Calculated properties

ScAgSe2 (P3m1); HLE17; conduction-band effective mass 1.23 m0
K₂TlVSe₄ (I4̄2m, tetragonal), +1% uniaxial strain along [001]; r²SCAN; volume 30.8 Å³/atom
Sc₂NiZn (Fm3̄m, cubic); r²SCAN; crystallographic density Dx 5.233 g/cm3; average nearest-neighbour interatomic distance 2.804 Å; cell length a 6.476 Å; average Sc-site bond length (8 nearest neighbors) 2.804 Å
TlScF₆ (R3̄, rhombohedral), at 5 GPa; r²SCAN; lowest zone-center optical phonon frequency (negative if imaginary) 69.96 cm-1
Mg₃Ti₂ (R3̄m, rhombohedral), on the lattice of Mg3Hf2; SevenNet-l3i5 (machine-learned potential); lowest zone-center optical phonon frequency (negative if imaginary) 50.99 cm-1
CoCuPt₈ (Cmmm, orthorhombic); WC; total magnetic moment per atom 0.31 μB per atom
NbW7 (P4/mmm); PBEsol+DMFT; largest long-lived d-shell local moment in the paramagnetic state 0.000 Bohr magnetons; largest instantaneous d-shell magnetic moment 1.693 Bohr magnetons; m*/m_band 1.009
NiAs-type PtSn (P6₃/mmc, hexagonal), +1.5% biaxial strain in the (0001) plane; HSE; electronic DOS in a window of about ±0.2 eV centered on the Fermi energy 0.309 states/eV per atom; mean magnitude of the group velocity on the Fermi surface 12.46 10⁵ m/s; strain energy Es 7.644 meV atom⁻¹; average in-plane normal stress (+ tensile, − compressive) 4.112 GPa